DFT results

amorphous hafnium silicon oxynitride (Si/(Hf+Si) = 0.26, N/(N+O) = 0.43) by r²SCAN+rVV10 (remark: a learned potential made the glass) → density 8.293 g/cm³, Young's modulus 162 GPa, mean coordination of the cations 5.46, mean bond length 2.054 Å, formation energy -2.62 eV/atom
amorphous Al0.71Ti0.29O1.645 by r²SCAN+rVV10 (remark: a learned potential made the glass) → density 3.459 g/cm³, Young's modulus 157 GPa, mean coordination of the cations 5.00, mean bond length 1.862 Å, formation energy -3.25 eV/atom
amorphous Sn42In27Ge25Ga6 oxide by r²SCAN+rVV10 (remark: a learned potential made the glass) → density 6.112 g/cm³, Young's modulus 115 GPa, mean coordination of the cations 5.50, mean bond length 2.039 Å, formation energy -1.76 eV/atom
amorphous Fe59B30Mo11 by r2SCAN meta-GGA (remark: a learned potential made the glass) → density 7.526 g/cm³, mean bond length 2.447 Å, formation energy 0.0164 eV/atom
amorphous Fe0.56Co0.16Ga0.16B0.12 by r2SCAN meta-GGA (remark: a learned potential made the glass) → density 7.698 g/cm³, mean coordination 12.3, mean bond length 2.530 Å, formation energy 0.00932 eV/atom
melt-quenched amorphous Ta-doped HfO2 (20 cation % Ta) by r²SCAN+rVV10 (remark: a learned potential made the glass) → density 9.014 g/cm³, Young's modulus 133 GPa, mean coordination of the cations 6.23, mean bond length 2.077 Å, formation energy -3.57 eV/atom
amorphous Hf0.31Ti0.27Zr0.27Y0.15O1.925 by r²SCAN+rVV10 (remark: a learned potential made the glass) → density 6.396 g/cm³, Young's modulus 137 GPa, mean coordination of the cations 6.33, mean bond length 2.111 Å, formation energy -3.64 eV/atom
amorphous Ge0.17Te0.06Se0.57S0.2 by r²SCAN+rVV10 (remark: a learned potential made the glass) → density 3.908 g/cm³, Young's modulus 12.6 GPa, mean coordination 2.35, mean bond length 2.345 Å, formation energy -0.0772 eV/atom
amorphous Ge0.23Sb0.23Te0.25Se0.29 by r²SCAN+rVV10 (remark: a learned potential made the glass) → density 5.312 g/cm³, Young's modulus 22.0 GPa, mean coordination 2.77, mean bond length 2.654 Å, formation energy -0.0632 eV/atom
amorphous Fe0.35Ni0.31Co0.23Hf0.11 by r2SCAN meta-GGA (remark: a learned potential made the glass) → density 9.562 g/cm³, mean coordination 12.5, mean bond length 2.600 Å, formation energy -0.0444 eV/atom
amorphous aluminum silicon strontium oxynitride (Si/(Al+Si+Sr) = 0.4, Sr/(Al+Si+Sr) = 0.08, N/(N+O) = 0.11) by a learned potential → density 2.832 g/cm³, number density 76.87 atoms/nm³, mean coordination of the cations 4.40
amorphous Fe0.64Ta0.16P0.2 by r2SCAN meta-GGA (remark: a learned potential made the glass) → density 9.240 g/cm³, mean coordination 12.2, mean bond length 2.625 Å, formation energy -0.144 eV/atom
amorphous Al0.5Hf0.37Ta0.13O1.815 by r²SCAN+rVV10 (remark: a learned potential made the glass) → density 6.629 g/cm³, Young's modulus 147 GPa, mean coordination of the cations 5.43, mean bond length 1.961 Å, formation energy -3.39 eV/atom
amorphous ZrHfOx (Zr:Hf = 78:22) by r²SCAN+rVV10 (remark: a learned potential made the glass) → density 6.615 g/cm³, Young's modulus 153 GPa, mean coordination of the cations 6.80, mean bond length 2.138 Å, formation energy -3.69 eV/atom
amorphous Ge0.23Se0.77 by r²SCAN+rVV10 (remark: a learned potential made the glass) → density 4.179 g/cm³, Young's modulus 13.8 GPa, mean coordination 2.46, mean bond length 2.375 Å, formation energy -0.125 eV/atom
amorphous Si0.62Na0.31Ca0.07O1.465 by r²SCAN+rVV10 (remark: a learned potential made the glass) → density 2.384 g/cm³, Young's modulus 53.8 GPa, mean coordination of the cations 4.38, mean bond length 1.957 Å, formation energy -2.85 eV/atom
amorphous Ga0.2Ge0.44Se0.36 by r²SCAN+rVV10 (remark: a learned potential made the glass) → density 4.955 g/cm³, Young's modulus 54.8 GPa, mean coordination 3.49, mean bond length 2.477 Å, formation energy -0.181 eV/atom
amorphous Fe0.6Co0.21B0.19 by r2SCAN meta-GGA (remark: a learned potential made the glass) → density 7.603 g/cm³, mean coordination 12.3, mean bond length 2.466 Å, formation energy 0.0112 eV/atom
amorphous Co65Fe21B14 by r2SCAN meta-GGA (remark: a learned potential made the glass) → density 8.249 g/cm³, mean coordination 12.3, mean bond length 2.454 Å, formation energy 0.0332 eV/atom
amorphous Zn62Al38 oxide by r²SCAN+rVV10 (remark: a learned potential made the glass) → density 4.410 g/cm³, Young's modulus 97.9 GPa, mean coordination of the cations 4.17, mean bond length 1.903 Å, formation energy -2.25 eV/atom
amorphous aluminum silicon oxynitride (Si/(Al+Si) = 0.31, N/(N+O) = 0.21) by r²SCAN+rVV10 (remark: a learned potential made the glass) → density 2.992 g/cm³, Young's modulus 153 GPa, mean coordination of the cations 4.32, mean bond length 1.787 Å, formation energy -2.68 eV/atom
amorphous Si61Zn39 oxide by r²SCAN+rVV10 (remark: a learned potential made the glass) → density 3.183 g/cm³, Young's modulus 64.0 GPa, mean coordination of the cations 4.02, mean bond length 1.762 Å, formation energy -2.52 eV/atom
amorphous Ge0.5Ti0.31Si0.19O2 by r²SCAN+rVV10 (remark: a learned potential made the glass) → density 3.402 g/cm³, Young's modulus 59.7 GPa, mean coordination of the cations 4.30, mean bond length 1.762 Å, formation energy -2.42 eV/atom
amorphous Hf0.45Nb0.24Si0.23Al0.08O2.08 by r²SCAN+rVV10 (remark: a learned potential made the glass) → density 6.006 g/cm³, Young's modulus 96.8 GPa, mean coordination of the cations 5.37, mean bond length 1.962 Å, formation energy -3.26 eV/atom